Crystal; Case; Functional; Result
hydroxylated wurtzite ZnO(10-10), with 3.0 terminal OH, 3.0 bridging OH and 3.0 H2O per nm²; reaction O-H* + Sn(NMe2)4 → O-Sn(NMe2)3* + HNMe2 (first ligand exchange), 1.34 nm² cell; r²SCAN+rVV10; "H-N distance at the transition state (a bond that the reaction forms) 1.40 Å; Sn-O distance at the transition state (a bond that the reaction forms) 2.18 Å; O-H distance at the transition state (a bond that the reaction breaks) 1.13 Å; Sn-N distance at the transition state (a bond that the reaction breaks) 2.12 Å; lower bound on the transition state's imaginary frequency 99 cm-1"
Si(100)-2×1 saturated with coadsorbed OH and H (one pair per dimer, all OH on one side of the row); reaction O-H* + Ti(NMe2)4 → O-Ti(NMe2)3* + HNMe2 (first ligand exchange), 1.18 nm² cell; r²SCAN+rVV10; "H-N distance at the transition state (a bond that the reaction forms) 1.52 Å; Ti-O distance at the transition state (a bond that the reaction forms) 2.22 Å; O-H distance at the transition state (a bond that the reaction breaks) 1.06 Å; Ti-N distance at the transition state (a bond that the reaction breaks) 2.12 Å"
α-cristobalite SiO2(101) with a single-silanol surface concentration of 4.9 × 10¹⁴ cm⁻²; "reaction O-H* + [Cu(iPr-amd)]2 → O-Cu2(iPr-amd)* + HiPr-amd (first ligand exchange; iPr-amd = N,N'-diisopropylacetamidinato), 1.63 nm² cell"; r²SCAN+rVV10; "H-N distance at the transition state (a bond that the reaction forms) 1.07 Å; Cu-O distance at the transition state (a bond that the reaction forms) 2.09 Å; O-H distance at the transition state (a bond that the reaction breaks) 1.58 Å; Cu-N distance at the transition state (a bond that the reaction breaks, shortest of 3) 1.94 Å; Cu-N distance at the transition state (a bond that the reaction breaks, longest of 3) 3.04 Å; lower bound on the transition state's imaginary frequency 677 cm-1"
clean (110) surface of Nb; reaction N2H4 → NHNH2* + H* (dissociative adsorption), 1.23 nm² cell; r²SCAN+rVV10; "H-N distance at the transition state (a bond that the reaction breaks) 1.27 Å; lower bound on the transition state's imaginary frequency 1162 cm-1"